YPd4Ge2 [P42/mnm] by DFT (r2SCAN) → bulk modulus B0 144 GPa
tetragonal La2Au3InAl4 [P-4m2] by DFT (r2SCAN) → bulk modulus B0 96 GPa